Simulation summary

## hexagonal Ti₄GeN₃ (space group P6₃/mmc)
r²SCAN+rVV10 results
density ρ: 5.76 g cm⁻³
E_compound − E_competing phases: 9 meV per atom
E_coh per atom: 6.45 eV/atom
density of states at the Fermi energy: 0.44 per eV per atom

## tetragonal Pt₂ZrSe₄ (space group I4₁/a)
r²SCAN+rVV10 results
density ρ: 9.17 g cm⁻³
E_coh per atom: 4.96 eV/atom

## tetragonal GaSn₂Ge₂ (space group I-4)
r²SCAN+rVV10 results
density ρ: 6.89 g cm⁻³
E_compound − E_competing phases: 209 meV per atom
E_coh per atom: 3.41 eV/atom
density of states at the Fermi energy: 0.38 per eV per atom

## orthorhombic LaAlN₂ (space group Pna2₁)
DFT-r2SCAN results
density ρ: 5.35 g cm⁻³
E_coh per atom: 5.75 eV/atom